Computed values

InGaZnO4 in a low-density amorphous state at 5.53 g/cm³, Zn atom (bonded to 4 O; 2.44 Å from the defect) at interstitial H (charge +1; as a hydroxyl; nearest metals Zn at 2.4 Å, Zn at 2.5 Å, Zn at 2.7 Å, In at 3.1 Å and Ga at 3.4 Å) by r²SCAN (remark: such values missed their lab check; a learned potential made the glass; includes a lasting rearrangement of the glass) -> ⁶⁷Zn quadrupolar coupling constant C_Q -42.4 MHz, asymmetry parameter η of the electric field gradient tensor 0.59